formula; case; functional; remark; result
adsorbate-free Ru(0001); "surface Ru atom (bonded to 9 Ru, and to 2 C of the adsorbate; 0.2 Å above the adsorbate-free surface's top heavy atom) beside intact adsorbed CoCp(CO)2, adsorbed at an areal density of 0.99/nm²"; PBEsol ΔSCF on r²SCAN+rVV10 geometries; "its lab check passed, but had no case like this; at best metastable, as a reacted form is lower"; "core-level Ru 3d5/2 binding energy (from the Fermi level, calibrated to one measured line) 279.75 eV; core-level Ru 3d5/2 binding-energy shift (relative to the substrate's own line) -0.24 eV"
RuAl(110) (clean surface); "surface Ru atom (bonded to H, 6 Al and 4 Ru; level with the adsorbate-free surface's top heavy atom) beside reacted (benzene)(1,3-cyclohexadiene)ruthenium (split into C12H13Ru (on Al and Ru) and H (on Ru)), adsorbed at an areal density of 1.00/nm²"; PBEsol ΔSCF on r²SCAN+rVV10 geometries; "its lab check passed, but had no case like this; its calibration, in a metal, may not carry over; other products may be lower"; core-level Ru 3d5/2 binding energy (from the Fermi level, calibrated to one measured line) 278.63 eV